Calculated properties

| Compound | Space group | Case | Functional | Conduction band minimum below the vacuum level [eV] |
|---|---|---|---|---|
| Ga2STe2 | Imm2 | (100) facet, 12.3 Å thick | GGA-PBEsol | 4.09 |
| pyrite-type zinc peroxide | - | (001) facet, 9.8 Å thick | HSE12 | 1.97 |
| Ga2AlAs3 | P31m | (10-10) facet, 6.0 Å thick | LDA | 4.72 |
| NaLiSeO4 | I-4 | (100) facet, 13.2 Å thick | GGA-PBEsol | 3.78 |